{"compound": "amorphous SiBCN with 8% H (modelled as Si28B24N54C8H10)", "system": "one NO molecule, at one cell's bottleneck, in a ring of 8 Si, 3 B and 11 N atoms, centred 1.95 Å from the nearest atom of the undisturbed glass, closest contact O to H 2.00 Å", "method": "r2SCAN on r2SCAN+rVV10 geometries", "remark": "not checked against measurements; the glass is a bond-switching model; the search can miss sites where the gas takes an electron or reacts; for the intact gas, which may also react with the glass", "permeation barrier (highest point on the lowest-barrier path through the glass, relative to the free gas) [eV]": 0.96}
{"compound": "boron substituting for carbon with added hydrogen close to the interface of SiO2 with the (0001) and (000-1) faces of 4H-SiC", "system": "3.8 Å from the SiO2/4H-SiC(0001) Si-face interface (interface 1), on the 4H-SiC side", "method": "HSE06", "remark": "one site in one model; one charge is only metastable; this method missed its lab check", "Fermi level above the 4H-SiC VBM at which charge states 0 and -1 have equal formation energy [eV]": 3.42}
{"compound": "Ga vacancy point defect near the junction of GaN(0001) and Al0.5Ga0.5N lattice-coherent with it in the plane", "system": "4.2 Å deep in GaN from interface 2, the N-polar (000-1) face of GaN in contact with Al0.5Ga0.5N, 4-fold N coordinated", "method": "TASK", "remark": "one site in one model; the same calculation in HSE06 missed its lab check", "defect effective U parameter centered on charge state -1 [eV]": 0.45, "defect effective U parameter centered on charge state -2 [eV]": 0.44}
{"compound": "amorphous In-Ga-Zn oxide (In:Ga:Zn = 5:1:6)", "system": "O atom (bonded to 1 Ga and 3 Zn; 2.75 Å from the defect) at interstitial H (charge -1; as H on metal; nearest metals In at 1.8 Å, Ga at 2.2 Å, Zn at 2.6 Å, Zn at 2.7 Å and Ga at 2.9 Å)", "method": "r²SCAN", "remark": "not checked against measurements; a learned potential made the glass; usually not the lowest form at this charge; without the cell's charged background, about 0.2 eV higher per unit of positive charge; with the core hole its sign may differ", "initial-state O 1s core-level shift (CLS) from the mean O binding energy in the defect-free film [eV]": -0.30, "initial-state O 1s core-level binding energy shift relative to the same atom in the defect-free structure [eV]": -0.05}
{"compound": "amorphous indium gallium oxide with an atomic In:Ga ratio of 1:2", "system": "Ga atom (bonded to 5 O; 3.61 Å from the defect) at an O vacancy (charge 0; the missing O was bonded to 2 In and 1 Ga; nearest metals In at 1.8 Å, Ga at 1.8 Å, In at 2.5 Å, Ga at 3.6 Å and Ga at 3.6 Å)", "method": "r²SCAN", "remark": "not checked against measurements; a learned potential made the glass; with the core hole its sign may differ", "initial-state Ga 1s core-level shift (CLS) from the mean Ga binding energy in the defect-free film [eV]": -0.59, "initial-state Ga 1s core-level binding energy shift relative to the same atom in the defect-free structure [eV]": 0.00}
{"compound": "CCHCHCHCCC(a) → CCHCHCHC(a) + C2(a), RuAl(110), Al/Ru termination", "method": "optB88-vdW//rev-vdW-DF2", "remark": "the same calculation in rev-vdW-DF2 missed its lab check", "forward activation barrier from the adsorbed reactant [eV]": 0.71}
{"compound": "α-cristobalite SiO2(101) with 4.9 single silanols per nm²", "system": "reaction O-Sn(NMe2)(OH)2* + H2O → O-Sn(OH)3* + HNMe2 (co-reactant's ligand exchange; following O-H* + Sn(NMe2)4 → O-Sn(NMe2)3* + HNMe2 and then O-Sn(NMe2)3* + H2O → O-Sn(NMe2)2(OH)* + HNMe2 and then O-Sn(NMe2)2(OH)* + H2O → O-Sn(NMe2)(OH)2* + HNMe2; the grafted Sn is bonded to one O of the surface), 1.63 nm² cell", "method": "transition-state theory on r2SCAN+rVV10", "remark": "this method missed its lab check on barriers; the products lie above the transition state", "base-10 log of the elementary-step rate constant, in s⁻¹, from the adsorbed initial state at 100 °C": 11.1, "base-10 log of the elementary-step rate constant, in s⁻¹, from the adsorbed initial state at 200 °C": 11.5, "base-10 log of the elementary-step rate constant, in s⁻¹, from the adsorbed initial state at 300 °C": 11.7, "base-10 log of the elementary-step rate constant, in s⁻¹, from the adsorbed initial state at 400 °C": 11.9}
{"compound": "monoclinic O2Zr", "system": "F-Nb pair (FO–NbZr), charge 0, spin 1, on the O site with 3 Zr at a mean 2.09 Å, about C1 symmetry, nucleus: F with 2 Zr at 2.15 to 2.26 Å and 1 Nb at 2.22 Å, part of the defect, 2.22 Å from the atom with the most spin", "method": "r2SCAN on HSE06 geometries", "spin density integrated over the atom's Voronoi cell [electrons]": 0.056}